DFT results

## Ta2Fe6B in Fm-3m, neutral B vacancy, 36-atom cell
PBEsol results
average outward breathing displacement of the defect's nearest neighbours: -0.118 Å
largest atomic shift in the host crystal: 0.118 Å

## Ti$_{7}$Bi in I4/mmm, neutral titanium-on-bismuth antisite defect (Ti$_\text{Bi}$), 32-atom host supercell
r²SCAN results
average outward breathing displacement of the defect's nearest neighbours: -0.105 Å
largest atomic shift in the host crystal: 0.206 Å

## ZnInAlO$_{4}$ in Cmcm, neutral indium-on-zinc antisite defect (In$_\text{Zn}$), 28-atom host supercell
r²SCAN results
average outward breathing displacement of the defect's nearest neighbours: 0.100 Å
largest atomic shift in the host crystal: 0.169 Å

## K4MnBr6 in R-3c, neutral Mn vacancy, 44-atom cell
HSE06 results
average outward breathing displacement of the defect's nearest neighbours: 0.480 Å
largest atomic shift in the host crystal: 1.088 Å

## HfAt$_{4}$ in P-1, neutral vacancy on the hafnium sublattice (V$_\text{Hf}$), 30-atom host supercell
r2SCAN+D3(BJ) results
average outward breathing displacement of the defect's nearest neighbours: -0.029 Å
largest atomic shift in the host crystal: 2.380 Å

## Al$_{5}$As$_{2}$Sb$_{3}$ in Cm, neutral vacancy on the aluminum sublattice (V$_\text{Al}$) (site 5 of 5), 70-atom host supercell
r²SCAN results
average outward breathing displacement of the defect's nearest neighbours: -0.236 Å
largest atomic shift in the host crystal: 0.488 Å

## CdSiP2 in I-42d, neutral P vacancy, 40-atom cell
r²SCAN results
average outward breathing displacement of the defect's nearest neighbours: -0.237 Å
largest atomic shift in the host crystal: 1.185 Å

## Sc5CuZn4 in P4/mmm, neutral Sc vacancy (site 1 of 3), 40-atom cell
r²SCAN results
average outward breathing displacement of the defect's nearest neighbours: -0.313 Å
largest atomic shift in the host crystal: 0.320 Å

## Be$_{2}$Zn$_{4}$SSe$_{5}$ in P3m1, neutral beryllium-on-zinc antisite defect (Be$_\text{Zn}$) (site 1 of 4), 48-atom host supercell
HSE06 results
average outward breathing displacement of the defect's nearest neighbours: -0.162 Å
largest atomic shift in the host crystal: 0.179 Å

## MnPt$_{2}$Cu$_{5}$ in Pbam, neutral platinum-on-manganese antisite defect (Pt$_\text{Mn}$), 32-atom host supercell
r²SCAN results
average outward breathing displacement of the defect's nearest neighbours: 0.013 Å
largest atomic shift in the host crystal: 0.071 Å

## NbNiCuAl in F-43m, neutral vacancy on the nickel sublattice (V$_\text{Ni}$), 32-atom host supercell
r²SCAN results
average outward breathing displacement of the defect's nearest neighbours: -0.071 Å
largest atomic shift in the host crystal: 0.142 Å

## Zn$_{6}$S$_{5}$Se in C2, neutral vacancy on the sulfur sublattice (V$_\text{S}$) (site 2 of 3), 36-atom host supercell
HSE06 results
average outward breathing displacement of the defect's nearest neighbours: -0.225 Å
largest atomic shift in the host crystal: 0.504 Å

## Ca$_{3}$ZrTa$_{3}$N$_{8}$ in R-3m, neutral vacancy on the tantalum sublattice (V$_\text{Ta}$), 30-atom host supercell
r²SCAN results
average outward breathing displacement of the defect's nearest neighbours: 0.193 Å
largest atomic shift in the host crystal: 0.251 Å

## GaAl$_{3}$Sb$_{4}$ in Pm, neutral vacancy on the aluminum sublattice (V$_\text{Al}$) (site 1 of 3), 32-atom host supercell
r²SCAN results
average outward breathing displacement of the defect's nearest neighbours: -0.258 Å
largest atomic shift in the host crystal: 0.281 Å

## BaCa2Ti2H14 in I4/mmm, neutral H vacancy (4-fold site), 38-atom cell
HSE06 results
average outward breathing displacement of the defect's nearest neighbours: -0.129 Å
largest atomic shift in the host crystal: 0.337 Å

## Mg$_{3}$HfZr$_{12}$ in P4/mmm, neutral hafnium-on-magnesium antisite defect (Hf$_\text{Mg}$) (site 2 of 2), 32-atom host supercell
r²SCAN results
average outward breathing displacement of the defect's nearest neighbours: -0.014 Å
largest atomic shift in the host crystal: 0.047 Å

## SrMg$_{2}$Ti$_{2}$O$_{7}$ in Imm2, neutral magnesium-on-titanium antisite defect (Mg$_\text{Ti}$), 24-atom host supercell
r²SCAN results
average outward breathing displacement of the defect's nearest neighbours: 0.076 Å
largest atomic shift in the host crystal: 0.133 Å

## Sn$_{2}$Ge$_{3}$S$_{2}$Se$_{3}$ in Cm, neutral vacancy on the tin sublattice (V$_\text{Sn}$) (next to 2 S and 4 Se), 50-atom host supercell
PBEsol results
average outward breathing displacement of the defect's nearest neighbours: 0.016 Å
largest atomic shift in the host crystal: 0.222 Å

## PbZrO3 in Imma, neutral Pb-on-Zr antisite, 30-atom cell
HSE06 results
average outward breathing displacement of the defect's nearest neighbours: 0.045 Å
largest atomic shift in the host crystal: 0.065 Å

## YRh4Si2 in P42/mnm, neutral Y vacancy, 28-atom cell
r²SCAN results
average outward breathing displacement of the defect's nearest neighbours: -0.021 Å
largest atomic shift in the host crystal: 0.239 Å

## ZrTi4NbN6 in P2/m, neutral N vacancy (site 2 of 4), 24-atom cell
r²SCAN results
average outward breathing displacement of the defect's nearest neighbours: -0.001 Å
largest atomic shift in the host crystal: 0.026 Å

## HgZn$_{4}$S$_{3}$Te$_{2}$ in Cm, neutral vacancy on the zinc sublattice (V$_\text{Zn}$) (next to 4 S), 30-atom host supercell
PBEsol results
average outward breathing displacement of the defect's nearest neighbours: 0.015 Å
largest atomic shift in the host crystal: 0.170 Å

## In$_{2}$Ga$_{2}$SSe$_{3}$ in P3m1, neutral selenium-on-sulfur antisite defect (Se$_\text{S}$), 32-atom host supercell
r2SCAN+D3(BJ) results
average outward breathing displacement of the defect's nearest neighbours: 0.028 Å
largest atomic shift in the host crystal: 0.032 Å

## BaCaPt2Ga2 in P-3m1, neutral Ca vacancy, 24-atom cell
r²SCAN results
average outward breathing displacement of the defect's nearest neighbours: -0.149 Å
largest atomic shift in the host crystal: 0.326 Å

## Sr$_{3}$Ga$_{3}$N$_{5}$ in P-1, neutral vacancy on the nitrogen sublattice (V$_\text{N}$) (site 2 of 5), 44-atom host supercell
HSE06 results
average outward breathing displacement of the defect's nearest neighbours: -0.019 Å
largest atomic shift in the host crystal: 0.165 Å

## LuPtSn in P31m, neutral platinum-on-tin antisite defect (Pt$_\text{Sn}$), 27-atom host supercell
r²SCAN results
remark: doubtful: the result may have an error that comes from the set-up or the analysis
average outward breathing displacement of the defect's nearest neighbours: 0.113 Å

## CoFeNiO4 in Imma, neutral O vacancy (next to 2 Co, 1 Fe and 1 Ni), 28-atom cell
r²SCAN results
remark: doubtful: the run may have ended in a false, metastable or unconverged electronic or spin state
average outward breathing displacement of the defect's nearest neighbours: -0.013 Å
largest atomic shift in the host crystal: 0.174 Å

## Ti$_{4}$Pd$_{4}$Zn in I4/mmm, neutral zinc-on-titanium antisite defect (Zn$_\text{Ti}$), 27-atom host supercell
r²SCAN results
average outward breathing displacement of the defect's nearest neighbours: -0.004 Å
largest atomic shift in the host crystal: 0.116 Å

## Cu$_{2}$InGaO$_{4}$ in P-3m1, neutral vacancy on the oxygen sublattice (V$_\text{O}$) (next to 1 Cu and 3 Ga), 32-atom host supercell
r²SCAN results
average outward breathing displacement of the defect's nearest neighbours: -0.129 Å
largest atomic shift in the host crystal: 0.440 Å

## Ge3Si2 in I41/amd, neutral Ge vacancy (next to 4 Ge), 30-atom cell
r²SCAN results
average outward breathing displacement of the defect's nearest neighbours: -0.197 Å
largest atomic shift in the host crystal: 0.201 Å

## Ga$_{8}$Te$_{2}$Se$_{3}$S$_{3}$ in P1, neutral vacancy on the tellurium sublattice (V$_\text{Te}$) (site 2 of 2), 32-atom host supercell
r2SCAN+D3(BJ) results
average outward breathing displacement of the defect's nearest neighbours: -0.319 Å
largest atomic shift in the host crystal: 0.363 Å

## In3NAsSb in Cm, neutral In vacancy (site 2 of 3), 36-atom cell
r²SCAN results
remark: doubtful: the result may have an error that comes from the set-up or the analysis
average outward breathing displacement of the defect's nearest neighbours: 0.137 Å